crystal & symmetry & case & functional & remark & result \\
\hline
AuPd$_{3}$ & No. 221 & using the Cu$_{3}$Au cell parameters & PET-OMat-S (machine-learned potential) & - & min. optical phonon freq. at Γ (imag. as negative) 172.8 cm⁻¹ \\
Mg$_{2}$O$_{6}$SiTi & No. 146 & - & DFT (LDA) & doubtful; without LO-TO splitting & highest Γ-point phonon frequency 740 cm⁻¹ \\